First-principles data

Substitutional fluorine on the selenium site in Ge1 S1 Se1 in P21/c was studied in r²SCAN+rVV10 with HSE06 band edges, where its unpaired electrons (charge +1) equals 0.00, its unpaired electrons (charge 0) equals 1 and its unpaired electrons (charge -1) equals 0.00.
The (001) facet of Si1 Ti1 Y1 in P4/nmm (top layer Y, then Si) was studied in r2SCAN, where its work function equals 2.79 eV.
Within r²SCAN+rVV10, the (013) facet of Ba2 S3 Zn1 in Pnma (top layer Zn, then Ba) is found to have a tensile surface stress averaged over directions of 0.4 N/m.
Within r2SCAN, the (10-17) facet of Hf1 Mg1 N2 in R-3m (top layer half a layer of Mg, then N, from the bulk band edges) is found to have an electron affinity of 2.24 eV.
Within r²SCAN+rVV10, the (110) facet of Bi3 Sr4 in I-43d (top layer Sr, then Bi) is found to have a work function of 3.30 eV.
Within r²SCAN with HSE06 band edges, substitutional titanium on the tantalum site in LiNbO3-type lithium tantalate is found to have a unpaired electrons (charge +3) of 0.00, a unpaired electrons (charge +2) of 1, a unpaired electrons (charge +1) of 0.00, a unpaired electrons (charge -1) of 0.00 and a unpaired electrons (charge -2) of 1.
Within r2SCAN, the (10-11) facet of WC-type molybdenum phosphide (top layer P, then Mo) is found to have a work function of 4.88 eV.
Within r²SCAN with HSE06 band edges, the fluorine self-interstitial in BaZrF6 (barium hexafluorozirconate) in Cmme is found to have a zero phonon line (electron capture at charge 0) of 6.30 eV, a relaxation energy (electron capture at charge 0) of 2.57 eV, a mean phonon energy (electron capture at charge 0) of 54 meV, a lower bound on the Huang Rhys factor (electron capture at charge 0) of 47.4, a classical barrier to nonradiative capture (electron capture at charge 0) of 1.35 eV and an emission peak if radiative (electron capture at charge 0) of 3.72 eV.
Within r²SCAN+rVV10 with HSE06 band edges, Cu vacancy in Cu2MgSiTe4 in I-42m (in the growth that favours it most) is found to have a formation energy with Fermi level in mid gap of -0.12 eV.
Al on Ga's site next to N on O's site in InGaZnO4 in P2/m (an ordered alloy) was studied in r2SCAN (remark: the host may rearrange around N_O(+2)), where its binding energy (positive if they attract) (Al_Ga(0) + N_O(+2) → Al_Ga–N_O(+2)) equals 0.34 eV.
Substitutional nitrogen on the tellurium site in Cd7 Mg1 Te8 in F-43m (Wyckoff position 16e (0.12, 0.12, 0.12), at the chemical potential limit most favorable to the defect) was studied in r²SCAN+rVV10 with HSE06 band edges, where its formation energy with Fermi level in mid gap equals 2.51 eV.
A vacancy of O next to a vacancy of Si in HfSiO4 in I41/amd was studied in HSE06 (remark: the host may rearrange around v_O–v_Si(-4); v_O–v_Si(-4) may not be converged; v_O–v_Si can rearrange into a lower defect), where its net spin moment (charge -4) equals 0 μB.
Within DD-RSH-CAM, the hydrogen interstitial in Cd2 Se1 Te1 in P-4m2 is found to have a transition level above valence band (+1/-1) of 1.61 eV and a transition level below conduction band (+1/-1) of 0.15 eV.
Within HSE06, a vacancy on the beryllium sublattice in Be1 Ge1 N2 in Pna21 (remark: further charges may be stable) is found to have a transition level above valence band (+2/0) of 0.91 eV, a transition level below conduction band (+2/0) of 4.12 eV, a transition level above valence band (0/-1) of 1.09 eV, a transition level below conduction band (0/-1) of 3.94 eV, a transition level above valence band (-1/-2) of 1.71 eV and a transition level below conduction band (-1/-2) of 3.32 eV.
Within r²SCAN with HSE06 band edges, Er on Bi's site in Bi2In4S9 in P-3c1 (in the growth that favours it most) is found to have a formation energy with Fermi level at valence band top (charge +3) of 0.75 eV, a formation energy with Fermi level at valence band top (charge +2) of 0.60 eV, a formation energy with Fermi level at valence band top (charge 0) of 0.05 eV, a formation energy with Fermi level at valence band top (charge -1) of 2.20 eV and a formation energy with Fermi level at valence band top (charge -2) of 4.42 eV.
Within HSE06, Al on Zn's site next to Cu on Zn's site in wurtzite ZnO in P63mc is found to have a binding energy (positive if they attract) (Al_Zn(+1) + Cu_Zn(0) → Al_Zn–Cu_Zn(+1)) of 0.10 eV and a binding energy (positive if they attract) (Al_Zn(+1) + Cu_Zn(0) + e⁻ → Al_Zn–Cu_Zn(0)) of 0.34 eV.